Simulation summary

Crystal	Space group	Case	Theory	Remark	Result
Y-doped polar orthorhombic ZrO2 (Pca2₁) with Y on 6.25% of cation sites and charge-compensating vacancies on 1.56% of O sites	-	0% biaxial strain relative to the polar phase's (111) plane, lowest-energy orientation for this phase, one Zr30Y2O63 SQS cell	HSE06 on r²SCAN+rVV10 geometries	not checked against measurements	highest filled level relative to the polar Pca21 film's (aligned at the anions) 0.00 eV; lowest empty level relative to the polar Pca21 film's (aligned at the anions) 0.00 eV
the fcc Rh(111) / 4 atomic planes of fcc Ir(111) / fcc Rh(111) junction	-	listed from the bottom up, strained by up to 0.8%, close-packed rows parallel, the two leads aligned	LAK + Landauer transport	the same calculation in r2SCAN missed its lab check on sharp joins of pure metals; an idealized interface; a lower structure may exist	specific resistance 0.107 fΩ m²; mean electron reflection probability 19.2 %; Landauer conductance per area 1.799 ×10¹⁵ S/m²
monoclinic HfO2(001) slab supported on non-crystalline SiO2	-	O atom (bonded to 2 Si at 1.63 to 1.64 Å with an angle of 134°; 5.4 Å from the defect's centre; 3.6 Å into the amorphous SiO2 from the interface) at an O vacancy (charge 0; 0.5 Å into the monoclinic HfO2 from the interface) in a stack	HSE06 ΔSCF	atoms' shifts narrowly missed their lab check; one small model of the interface; includes this model's interface dipole	core-level O 1s binding-energy shift (relative to the mean line inside the monoclinic HfO2 without the defect) 1.60 eV
initially bare amorphous InGaZnO4, after adsorbing 6.0 HCl per nm²	-	removal of one surface atom as GaCl3(g), 1.16 nm² cell	RPBE//r²SCAN+rVV10	not checked against measurements; a rebuilt layer, which a real surface needn't reach; an upper bound; one patch of a glass that a learned potential made	removal energy (at the easiest site found, with any ligands taken from the surface) 1.41 eV
S on the Si site at the (114)[1-10] symmetric tilt grain boundary in C11b MoSi2	-	on a Si site at a distance of 3.5 Å from the grain boundary plane, 1 solute atom per 0.81 nm² of boundary	r²SCAN	not checked against measurements	segregation energy from a substitutional site in bulk MoSi2 (negative if bound) -0.50 eV
NH3 attack in aqueous solution that breaks the Si–Si bond of the silicon model compound SiH3-SiH3	-	extra explicit H2O: 3, etchant: 1 mol/L, pathway: direct, no adduct	ωB97M-V/SMD//B3LYP-D4	this method missed its lab check	electronic energy of the reactant complex relative to the separated reactants -16.1 kJ/mol; electronic energy of the intermediate relative to the separated reactants (with the bond broken and a new group on the center) 78.8 kJ/mol; electronic energy of the second transition state relative to the separated reactants (2 H transfers) 103.0 kJ/mol; electronic energy of the product complex relative to the separated reactants -87.8 kJ/mol
monoclinic ZrO2	P21/c	vacancy of O, on the O site with 4 Zr neighbours at a mean 2.21 Å, net spin 0 μB at charge 0 and 1 μB at charge -1	HSE	such values missed their lab check	relaxation energy (charge 0, from the geometry of charge -1) 0.70 eV; Huang Rhys factor (charge 0, from the geometry of charge -1) 15; effective phonon energy (charge 0, along the 0/-1 configuration coordinate) 38 meV; effective phonon energy (charge -1, along the 0/-1 configuration coordinate) 36 meV
a-InGaZnO (In:Ga:Zn = 1:3:6)	-	Zn atom (bonded to 4 O; to 5 O without the defect; 2.01 Å from the defect) at an O vacancy holding one H (charge -1; as H on metal; the missing O was bonded to 1 Ga and 3 Zn; nearest metals Ga at 1.7 Å, Zn at 2.0 Å, Zn at 2.7 Å, Zn at 3.1 Å and Zn at 3.2 Å)	LAK on r²SCAN geometries	such values missed their lab check; a learned potential made the glass; it may ionize in a larger cell; metals trap two of the electrons, and in HSE06 such forms are almost never as stable as charge +1; the sign means little, as η is near 1	quadrupole coupling C_Q of ⁶⁷Zn -31.5 MHz
planar-constrained hexagonal h-GaN with 8.33% of the cations replaced by Nd	-	cell and ions relaxed to zero stress, single Ga44Nd4N48 SQS cell	HSE06 on r²SCAN+rVV10 geometries	not checked against measurements; 4f levels left out	highest filled level relative to the wurtzite phase's (aligned at the anions) 0.46 eV; lowest empty level relative to the wurtzite phase's (aligned at the anions) -0.08 eV
adsorbate-free Rh(111)	-	surface Rh atom (bonded to 9 Rh, and to Si of the adsorbate; 0.1 Å above the adsorbate-free surface's top heavy atom) beside reacted SiCl4 (split into Cl3Si (on Rh) and Cl (on Rh)), coverage = 1.01/nm2	RPBE ΔSCF on r²SCAN+rVV10 geometries	its lab check passed, but had no case like this; other products may be lower	core-level Rh 3d5/2 binding energy (from the Fermi level, calibrated to one measured line) 307.18 eV; core-level Rh 3d5/2 binding-energy shift (relative to the substrate's own line) -0.04 eV
low-cristobalite SiO2(101) carrying 4.9 single silanol (≡Si–OH) sites per nm²	-	etch step (*O)SiF3 + PF5(g) → *OPF4 + SiF4(g) (PF5 breaking the last Si-O back bond; once the site has reacted with 2 HF), 1.63 nm² surface cell	transition-state theory on rev-vdW-DF2//r²SCAN+rVV10	r2SCAN+rVV10 missed its lab check on barriers	log10 of the rate of crossing the barrier in s⁻¹ (from the gas at 1 Torr, per free site, 25 °C) -29.1; log10 of the rate of crossing the barrier in s⁻¹ (from the gas at 1 Torr, per free site, 250 °C) -17.5; log10 of the rate of crossing the barrier in s⁻¹ (from the gas at 1 Torr, per free site, 600 °C) -11.2; log10 of the rate constant of crossing the barrier in s⁻¹ (from the adsorbed state, 25 °C) -21.7; log10 of the rate constant of crossing the barrier in s⁻¹ (from the adsorbed state, 250 °C) -8.7; log10 of the rate constant of crossing the barrier in s⁻¹ (from the adsorbed state, 600 °C) -1.8
the gas-phase dissociation GaMe2(OPh)⁺ → GaMe(OPh) + CH3⁺	-	-	ωB97M-V//ωB97X-D3(BJ)	not checked against measurements	dissociation energy at 0 K 5.49 eV
amorphous Ga-Zn mixed oxide with a molar Ga-to-Zn ratio of 1:2	-	Zn atom (bonded to 4 O; to 5 O without the defect; 3.80 Å from the defect) at an O vacancy (charge +2; the missing O was bonded to 2 Ga and 2 Zn; nearest metals Zn at 1.6 Å, Zn at 2.1 Å, Ga at 2.4 Å, Ga at 2.9 Å and Zn at 3.1 Å)	HSE06 on r²SCAN geometries	such values missed their lab check; a learned potential made the glass; includes a lasting rearrangement of the glass	quadrupole coupling C_Q of ⁶⁷Zn -24.4 MHz
gaseous IrF2Cl2⁺	-	cation of: dichlorodifluoroiridium	ωB97M-V//ωB97X-D3(BJ)	a ground state's spin is unsure	ground-state spin multiplicity 1
CH3I(a) → CH3(a) + I(a) on the Co(0001) facet	-	-	rev-vdW-DF2	-	C-I distance in the transition state (breaking bond) 3.20 Å; magnitude of the transition state's imaginary frequency (rigid slab) 80 cm-1; net Bader charge on the adsorbate in the transition state -0.20 e; zero-point correction to the forward barrier -0.12 eV
an N vacancy near the interface of SiO2 on the polar faces of Al0.25Ga0.75N	-	1.3 Å into the Al0.25Ga0.75N from interface 1, the metal face, (0001), of Al0.25Ga0.75N against SiO2, total charge +1, reaction: the N vacancy + H2 → 2 H on its cations	HISS	one path at one site in one model; not checked against measurements	forward barrier 1.23 eV; reverse barrier 1.87 eV; reaction energy (final less initial state) -0.64 eV
Si(100)-(2×1), with one F on each dimer atom	-	etch step (*Si)2(*SiF)CF + F2(g) → (*Si)(*SiF)CF2 + *SiF (F2 breaking the C-Si back bond; C in place of the reacting Si atom), 1.18 nm² cell	r²SCAN+rVV10	not checked against measurements	reaction energy (from the separated reactants to the product) -5.57 eV
a Si dangling bond (backed by three Si) near the interface of HfO2/SiO2 on Si(001)	-	0.6 Å into the Si from interface 4, the lower (001) face of Si against SiO2, total charge 0, reaction: Si• + H2 → Si-H + H	HSE	one path at one site in one model; the released atom ends up bonded, not free; an end point may not be fully relaxed; the path dips below its end; this method missed its lab check	reaction energy (final less initial state) 0.34 eV
anatase TiO2 co-doped with 1 Al and 1 V on Ti sites per 8 formula units	-	most stable ordering identified (P-42m), optimized at zero stress, undistorted anatase axes labeled so that a ≤ b, single-domain state at 0 K and fixed strain	LDA	the same calculation in r2SCAN+rVV10 missed its lab check; functionals disagree on whether it's polar	permittivity between fields of ±1 MV/cm (along b) 65.7; polarization induced by 1 MV/cm (along b) 5.73 μC/cm²; energy density stored at 1 MV/cm (along b) 2.74 J/cm³
amorphous In-Ga mixed oxide with a molar In-to-Ga ratio of 1:5	-	Ga atom (bonded to 5 O; 3.62 Å from the defect) at interstitial H (charge -1; as H on metal; nearest metals Ga at 1.5 Å, Ga at 2.5 Å, In at 2.5 Å, Ga at 3.0 Å and Ga at 3.2 Å)	r²SCAN	not checked against measurements; a learned potential made the glass; usually not the lowest form at this charge; includes a lasting rearrangement of the glass; without the cell's charged background, about 0.2 eV higher per unit of positive charge; with the core hole its sign may differ	initial-state Ga 1s binding-energy shift (relative to its element's mean in the defect-free film) -0.03 eV; initial-state Ga 1s binding-energy shift (relative to the same atom without the defect) 0.01 eV
Hf3Cu4Si4	Immm	r2SCAN structure, axes a < b < c	LAK + Boltzmann transport with a constant mean free path	not checked against measurements	transverse orbital magnetoresistance Δρ/ρ (averaged over three axes, with field times mean free path at 100 T nm) 1.6 %; transverse orbital magnetoresistance Δρ/ρ (averaged over three axes, with field times mean free path at 1000 T nm) 47 %; longitudinal orbital magnetoresistance Δρ/ρ (averaged over three axes, with field times mean free path at 100 T nm) 0.92 %; longitudinal orbital magnetoresistance Δρ/ρ (averaged over three axes, with field times mean free path at 1000 T nm) 20 %
doubly H-occupied O vacancy in amorphous indium gallium zinc oxide (In:Ga:Zn = 3:1:2)	-	averaged across sites	HISS	a learned potential made the glass; not checked against measurements	reaction energy per H of filling the vacancy from H2 gas (negative if favourable) (charge 0 when empty and 0 when filled, Fermi level at the conduction band minimum) 0.25 eV; reaction energy per H of filling the vacancy from H2 gas (negative if favourable) (charge +2 when empty and 0 when filled, Fermi level at the conduction band minimum) -0.06 eV
N_O defect in a-In-Ga-O (In/Ga = 2/1)	-	charge +1, as N bonded to an O, with O bonded to Ga at 2.00 Å, In at 2.18 Å, and N bonded to Ga at 1.91 Å, Ga at 1.98 Å, In at 2.13 Å	r²SCAN	a learned potential made the glass	O-N bond length 1.526 Å; highest harmonic wavenumber of the defect's atoms, with the host held 840 cm-1; Bader charge of that O -0.86 e; Bader charge of that N -0.96 e
lone Rh ad-atom on Ru(10-10)	-	-	transition-state theory on RPBE with PBEsol's prefactor	the same calculation in r2SCAN+rVV10 missed its lab check on barriers; the slab's magnetism may be an artefact	rate per path of hopping in the second easiest direction (25 °C) 1.2e-07 s⁻¹; rate per path of hopping in the second easiest direction (100 °C) 0.00086 s⁻¹; rate per path of hopping in the second easiest direction (250 °C) 22 s⁻¹; rate per path of hopping in the second easiest direction (400 °C) 6000 s⁻¹